{"compound": "ZrTiSi4", "space_group": "Amm2", "system": "(010) surface, 3.6 Å film", "method": "DFT-PBE", "near-Fermi-level density of states (DOS, window half-width ≈ 0.2 eV) [states/eV per atom]": 0.949}
{"compound": "ordered ZrSi₀.₅Ge₀.₅", "space_group": "Pmn2₁", "method": "DFT-PBE", "near-Fermi-level density of states (DOS, window half-width ≈ 0.2 eV) [states/eV per atom]": 0.237}